Crystal	Case	Method	Remark	Thermodynamic transition level ε(0/-1) relative to the valence band maximum of amorphous InGaZnO₄ [eV]	Thermodynamic transition level ε(0/-2) relative to the valence band maximum of amorphous InGaZnO₄ [eV]
single oxygen vacancy flanked by 2 N that substitute for 2 O, near the interface of amorphous SiO₂ on amorphous InGaZnO₄	0.3 Å into the a-SiO₂ from interface 1	HSE06	one site in one model; one charge is only metastable; the defect moves or rebonds away from this site; includes a wider rearrangement of the stack; this method missed its lab check	4.96	3.76